formula; symmetry; case; method; remark; result
hexagonal Si; P63/mmc, hexagonal; O substituting for Si at the I3-type (T2) stacking fault on the (0001) plane, charge state 0, relative to its bulk site; PBEsol on rescaled r2SCAN geometries (VASP); not checked against measurements; "site energy at 1.2 Å from the fault center (hexagonal stacking) 0.036 eV; E_seg (cubic stacking, 2.0 Å from the fault midplane) 0.021 eV"
cubic Ag; Fm-3m, cubic; Ca solute atom at an Ag lattice site, coherent TB on (111),, ΔE = E(site) − E(bulk site); RPBE on rescaled r2SCAN geometries (VASP); not checked against measurements; "site energy at 0.0 Å from the fault center (hexagonal stacking) -0.017 eV; E_seg (cubic stacking, 2.4 Å from the fault midplane) -0.009 eV"